Formula	Symmetry	Case	Functional	Remark	Fermi contact hyperfine parameter a of ¹¹⁵In [MHz]	Anisotropic ¹¹⁵In hyperfine interaction constant b (A∥ = a + 2b) [MHz]
bixbyite indium sesquioxide	No. 206	Mo–F defect pair (Mo_In–Fᵢ), charge +1, spin 1/2, on the In site with 6 O at a mean 2.19 Å, about C1 symmetry, nucleus: In with 6 O at 2.12 to 2.25 Å, 3.37 Å from the atom with the most spin	hybrid DFT (HSE06)	the isotropic part lacks core polarization	100	2.40